First-principles data

Task: estimate the r2SCAN + T-matrix and Boltzmann transport result for the zinc monovacancy (V_Zn) in ZnInGaO4 in No. 160 (ordered approximant, 1e20 defects/cc, each with charge -2, excl. free-carrier scattering, directional avg.) (remark: this method missed its lab check on dopants that give free carriers; the defect's scattering is probably a little low; the real, disordered material conducts heat much less well; a lower structure may have been missed; this charge state may not be the stable one).
Answer: lattice thermal conductivity at 200 K 28.6 W/(m K), lattice thermal conductivity at 400 K 13.8 W/(m K) and lattice thermal conductivity at 600 K 9.29 W/(m K)

Q: What does HSE06 (partly with r2SCAN force constants) + T-matrix and Boltzmann transport give for Bi_Si in 4H-SiC in No. 186 (4H phase, 1×10²⁰ cm⁻³ defects on Si h sites, charge state +1, without free-carrier scattering, orientationally averaged) (remark: the same calculation in r2SCAN missed its lab check on dopants that give free carriers; the defect's scattering is probably a little low; from a small supercell, whose images affect the defect strongly)?
A: The lattice thermal conductivity at 200 K is 181 W/(m K), the lattice thermal conductivity at 400 K is 114 W/(m K) and the lattice thermal conductivity at 600 K is 84.5 W/(m K).

Task: estimate the HSE06 (partly with r2SCAN force constants) + T-matrix and Boltzmann transport result for Ge_Mg in MgO in No. 225 (charge +2, defect conc. 1E20 cm-3, w/o free-carrier scattering) (remark: the same calculation in r2SCAN missed its lab check on dopants that give free carriers; the defect's scattering is probably a little low).
Answer: lattice thermal conductivity at 200 K 63.8 W/(m K), lattice thermal conductivity at 400 K 32.8 W/(m K) and lattice thermal conductivity at 600 K 21.6 W/(m K)

Task: estimate the PBEsol (partly with r2SCAN force constants) + T-matrix and Boltzmann transport result for Zn_i in cubic diamond (C) (charge state -1, 1 unpaired electron, free-carrier scattering neglected, defect concentration 1 × 10²⁰ cm⁻³) (remark: the same calculation in r2SCAN missed its lab check on dopants that give free carriers; leaves out scattering by the defect's spin or reorientation; from a small supercell, whose images affect the defect strongly).
Answer: lattice thermal conductivity at 200 K 779 W/(m K), lattice thermal conductivity at 400 K 391 W/(m K) and lattice thermal conductivity at 600 K 343 W/(m K)

Task: estimate the HSE06 (partly with r2SCAN force constants) + T-matrix and Boltzmann transport result for Sn_B in zinc blende BAs (charge +1, defect conc. 1E20 cm-3, w/o free-carrier scattering) (remark: the same calculation in r2SCAN missed its lab check on dopants that give free carriers; from a small supercell, whose images affect the defect strongly).
Answer: lattice thermal conductivity at 200 K 185 W/(m K), lattice thermal conductivity at 400 K 126 W/(m K) and lattice thermal conductivity at 600 K 102 W/(m K)

Task: estimate the r2SCAN + T-matrix and Boltzmann transport result for C_O in beta-Ga2O3 in No. 12 (3-fold O site with 2 tetrahedral Ga neighbors, q = +4, C relaxes off-site into a C_i–V_O-like configuration, without free-carrier scattering, defect density 1e20 cm^-3, orientational average) (remark: this method missed its lab check on dopants that give free carriers; the defect's scattering is probably a little low; rough, as a distortion around the defect is nearly unstable).
Answer: lattice thermal conductivity at 200 K 12.8 W/(m K), lattice thermal conductivity at 400 K 7.86 W/(m K) and lattice thermal conductivity at 600 K 5.89 W/(m K)

Task: estimate the HSE06 (partly with r2SCAN force constants) + T-matrix and Boltzmann transport result for Mo_B in zinc blende BP (charge -1, defect conc. 1E20 cm-3, w/o free-carrier scattering) (remark: the same calculation in r2SCAN missed its lab check on dopants that give free carriers; from a small supercell, whose images affect the defect strongly).
Answer: lattice thermal conductivity at 200 K 214 W/(m K), lattice thermal conductivity at 400 K 115 W/(m K) and lattice thermal conductivity at 600 K 85.4 W/(m K)

Task: estimate the HSE06 (partly with r2SCAN force constants) + T-matrix and Boltzmann transport result for N_i in diamond cubic Si in No. 227 (charge +1, defect conc. 1E20 cm-3, w/o free-carrier scattering) (remark: the same calculation in r2SCAN missed its lab check on dopants that give free carriers; from a small supercell, whose images affect the defect strongly).
Answer: lattice thermal conductivity at 200 K 113 W/(m K), lattice thermal conductivity at 400 K 62.4 W/(m K) and lattice thermal conductivity at 600 K 44.6 W/(m K)

Q: What does r2SCAN + T-matrix and Boltzmann transport give for Mg on Ga's site in zinc-blende GaAs in F-43m (charge -1, no free-carrier scattering, 1e20 defects/cm³) (remark: this method missed its lab check on dopants that give free carriers; the defect's scattering is probably a little low)?
A: The lattice thermal conductivity at 200 K is 45.4 W/(m K), the lattice thermal conductivity at 400 K is 24.1 W/(m K) and the lattice thermal conductivity at 600 K is 16.1 W/(m K).

Task: estimate the HSE06 (partly with r2SCAN force constants) + T-matrix and Boltzmann transport result for Cu_Ge in α-Ge (charge -3, defect conc. 1E20 cm-3, w/o free-carrier scattering) (remark: the same calculation in r2SCAN missed its lab check on dopants that give free carriers; from a small supercell, whose images affect the defect strongly).
Answer: lattice thermal conductivity at 200 K 57.3 W/(m K), lattice thermal conductivity at 400 K 32.2 W/(m K) and lattice thermal conductivity at 600 K 22.7 W/(m K)

Q: What does HSE06 (partly with r2SCAN force constants) + T-matrix and Boltzmann transport give for Rh_Al in α-Al2O3 in No. 167 (uncharged defects at 1E20/cm3, mean over crystal directions) (remark: the same calculation in r2SCAN missed its lab check)?
A: The lattice thermal conductivity at 200 K is 51.0 W/(m K), the lattice thermal conductivity at 400 K is 22.2 W/(m K) and the lattice thermal conductivity at 600 K is 14.8 W/(m K).

Task: estimate the r2SCAN + T-matrix and Boltzmann transport result for a vacancy on In's site in wurtzite InN in P63mc (charge -3, no free-carrier scattering, 1e20 defects/cm³, averaged over directions) (remark: this method missed its lab check on dopants that give free carriers; the defect's scattering is probably a little low; a lower structure may have been missed; this charge state may not be the stable one).
Answer: lattice thermal conductivity at 200 K 42.5 W/(m K), lattice thermal conductivity at 400 K 27.3 W/(m K) and lattice thermal conductivity at 600 K 20.9 W/(m K)

Q: What does r2SCAN + T-matrix and Boltzmann transport give for interstitial Mg in bixbyite In2O3 in Ia-3 (charge +2, no free-carrier scattering, 1e20 defects/cm³) (remark: this method missed its lab check on dopants that give free carriers; the defect's scattering is probably a little low)?
A: The lattice thermal conductivity at 200 K is 18.5 W/(m K), the lattice thermal conductivity at 400 K is 8.65 W/(m K) and the lattice thermal conductivity at 600 K is 5.91 W/(m K).

Q: What does HSE06 (partly with r2SCAN force constants) + T-matrix and Boltzmann transport give for Cu on Al's site in zinc-blende AlAs in F-43m (charge -2, no free-carrier scattering, 1e20 defects/cm³) (remark: the same calculation in r2SCAN missed its lab check on dopants that give free carriers; the defect's scattering is probably a little low)?
A: The lattice thermal conductivity at 200 K is 57.6 W/(m K), the lattice thermal conductivity at 400 K is 32.6 W/(m K) and the lattice thermal conductivity at 600 K is 23.4 W/(m K).

Q: What does HSE06 (partly with r2SCAN force constants) + T-matrix and Boltzmann transport give for Sb on Al's site in zinc-blende AlP in F-43m (charge +2, no free-carrier scattering, 1e20 defects/cm³) (remark: the same calculation in r2SCAN missed its lab check on dopants that give free carriers; the defect's scattering is probably a little low)?
A: The lattice thermal conductivity at 200 K is 58.3 W/(m K), the lattice thermal conductivity at 400 K is 34.5 W/(m K) and the lattice thermal conductivity at 600 K is 25.1 W/(m K).

Task: estimate the HSE06 (partly with r2SCAN force constants) + T-matrix and Boltzmann transport result for Br_N in wurtzite AlN in No. 186 (+2 charge state, 1 × 10²⁰ defects per cm³, excluding scattering by free carriers, isotropic average) (remark: the same calculation in r2SCAN missed its lab check on dopants that give free carriers; the defect's scattering is probably a little low).
Answer: lattice thermal conductivity at 200 K 178 W/(m K), lattice thermal conductivity at 400 K 99.2 W/(m K) and lattice thermal conductivity at 600 K 72.3 W/(m K)

Q: What does PBEsol (partly with r2SCAN force constants) + T-matrix and Boltzmann transport give for Li_i in bromellite (BeO) (+1 charge state, 1 × 10²⁰ defects per cm³, excluding scattering by free carriers, isotropic average) (remark: the same calculation in r2SCAN missed its lab check on dopants that give free carriers; the defect's scattering is probably a little low)?
A: The lattice thermal conductivity at 200 K is 465 W/(m K), the lattice thermal conductivity at 400 K is 180 W/(m K) and the lattice thermal conductivity at 600 K is 116 W/(m K).